Calculated properties

optB88-vdW predicts that substitutional Ga on the Sn site (GaSn) in orthorhombic SnPbTe2 [Amm2] (1/6 substitution) has an energy of substitution of 0.45 eV.